DFT results

When a vacuum-separated HfO$_{2}$ (111) slab containing 4 cation planes and constructed from the non-centrosymmetric orthorhombic structure (space group Pca2_1) (c-axis polarization, 45 Å² cell, 4 H$_{2}$O added to each surface, 1 H⁺ relocated from the positively poled to the negatively poled surface) is calculated with LDA on r2SCAN+rVV10 geometries (remark: not checked against measurements; some molecules are loosely bound and turn easily; sensitive to the arrangement of H), the vacuum-level shift on going from the negatively to the positively polarised face is 0.79 eV.
We ran r2SCAN+rVV10 on a vacuum-separated ZrO$_{2}$ (001) slab containing 12 cation planes and constructed from the non-centrosymmetric orthorhombic structure (space group Pca2_1) (c as the polar axis, 1×2 slab, 1 O²⁻ removed from the negative side and placed on the positive side in each 53 Å² cell) (remark: not checked against measurements) and found that its vacuum-level shift on going from the negatively to the positively polarised face is -0.18 eV.